* LaCe$_{2}$In$_{2}$ intermetallic (space group Imm2, No. 44): PBEsol lattice constant a 4.668 Å, lattice constant b 7.374 Å, lattice constant c 8.304 Å, density 7.538 g/cm³, mean distance to the nearest neighbour 2.944 Å, shortest distance from La to its first shell of neighbours 3.194 Å
* MoWRu$_{6}$Ge$_{8}$ (molybdenum tungsten ruthenium germanide) (space group R3, No. 146): SCAN density of states within about 0.4 eV of the Fermi level 0.562 states/eV per atom